compound; space group; case; functional; remark; surface energy [J/m²]; experiment
Sr2Zr5N8; Cm, no. 8; (30-2)-oriented surface; r²SCAN; may be polar; 1.26; -
Ta2Te; P4/nmm, no. 129; (001)-oriented surface; r²SCAN+rVV10; -; 0.26; -
HfWC2; P63/mmc; (11-28) surface; r²SCAN; -; 3.02; -
SmPd2Pb; P63/mmc, no. 194; (10-16)-oriented surface; r²SCAN; -; 1.14; -
FeIr8; I4/mmm, no. 139; (211)-oriented surface; r²SCAN; -; 2.78; -
Sc3Se4; Cmmm; (010) surface; r²SCAN; -; 0.53; -
AcCuAs2; P21/m, no. 11; (012)-oriented surface; r²SCAN+rVV10; -; 1.00; -
Na6WN4; P63mc, no. 186; (21-30)-oriented surface; r²SCAN; -; 0.58; -
BeZnGe2As4; Pc, no. 7; (110)-oriented surface; r²SCAN; -; 0.77; -
V32N3; P2/m; (001) surface; r²SCAN; -; 2.74; -
ScMg2Rh3; P-3m1, no. 164; (0001)-oriented surface; r²SCAN; -; 2.01; -
Sr3Cu2Ge3; Cmcm; (010) surface; r²SCAN; -; 0.78; -
Ca2DyTaO6; P21/c, no. 14; (010)-oriented surface; r²SCAN; -; 1.31; -
Ca3ScAlSiS8; P21/m, no. 11; (12-1)-oriented surface; r²SCAN; -; 0.69; -
WO2; P21, no. 4; (010)-oriented surface; r²SCAN+U; may be polar; 1.83; -
Pr3RhTe4; Cc, no. 9; (100)-oriented surface; r²SCAN+rVV10; -; 0.83; -
SrLa2Sb2Se3; P4/nmm, no. 129; (001)-oriented surface; r²SCAN+rVV10; -; 0.50; -
D019 Zr3Al; -; (0001)-oriented surface; r²SCAN; -; 1.83; -
K2Ag; P63/mmc, no. 194; (21-30)-oriented surface; r²SCAN+rVV10; -; 0.06; -
Pd5Tl3; C2/c, no. 15; (33-1)-oriented surface; r²SCAN; -; 0.96; -
CaMgTeSe; R3m, no. 160; (12-32)-oriented surface; r²SCAN+rVV10; -; 0.61; -
SrHf2(CN2)5; Pmmm; (110) surface; r²SCAN; -; 0.32; -
Sc3In(SH)4S4; P3m1, no. 156; (0001)-oriented surface; r²SCAN; may be polar; 0.27; -
K3BiO; P1, no. 1; (001)-oriented surface; r²SCAN; may be polar; 0.25; -
MgMo6O12; R-3, no. 148; (10-10)-oriented surface; r²SCAN; may be polar; 1.13; -
BiCu2SbS4; Pmn21; (100) surface; r²SCAN+rVV10; -; 0.51; -
α-Ti; P63/mmc; (11-20) surface; r²SCAN; -; 2.03; Ti (P63/mmc): mean surface energy = 1.7 J/m²
Pd7PtIn2Al2; Pmm2, no. 25; (113)-oriented surface; r²SCAN+rVV10; -; 1.65; -
Ni3Ga2GeSi3; Cmce, no. 64; (601)-oriented surface, NSP calculation; r²SCAN; perhaps lowered by a distortion; 1.18; -
LiBe2BO4; Pnma, no. 62; (010)-oriented surface; r²SCAN; -; 0.96; -
MnFe3Ga; P21/m, no. 11; (12-3)-oriented surface; r²SCAN; -; 2.00; -
Mg4Zn2As2Te3; R-3m, no. 166; (10-14)-oriented surface; r²SCAN+rVV10; -; 0.68; -